[RPBE] CuPd in Pm3̄m, in tension along [111], other stresses relaxed (remark: not checked against measurements; in r2SCAN an instability sets in before the peak): engineering strain corresponding to the ideal tensile strength = 20 %
[RPBE] tantalum disilicide in P6₂22, C40 structure, in tension along [10-10], other stresses relaxed (remark: not checked against measurements): engineering strain corresponding to the ideal tensile strength = 15 %
[optB88-vdW] tin(IV) sulfide in P3̄m1, 1T polytype, in tension along [10-10], other stresses relaxed (remark: not checked against measurements; in r2SCAN+rVV10 an instability sets in before the peak): engineering strain corresponding to the ideal tensile strength = 17.5 %
[RPBE] trimolybdenum silicide in Pm3̄n, Cr3Si-type structure, in tension along [111], other stresses relaxed (remark: not checked against measurements): engineering strain corresponding to the ideal tensile strength = 20 %
[DFT-PBEsol] yttrium(III) oxide in Ia3̄, bixbyite-type structure, in tension along [100], other stresses relaxed (remark: not checked against measurements; the structure may change to another form before the highest stress; in r2SCAN an instability sets in before the peak): engineering strain corresponding to the ideal tensile strength = 22.2 %
[RPBE] indium(III) nitride in P6₃mc, wurtzite structure, in tension along [2-1-10], other stresses relaxed (remark: not checked against measurements): engineering strain corresponding to the ideal tensile strength = 22.5 %
[DFT (r2SCAN)] aluminium arsenide in F4̄3m, in tension along [211], other stresses relaxed (remark: not checked against measurements): engineering strain corresponding to the ideal tensile strength = 20 %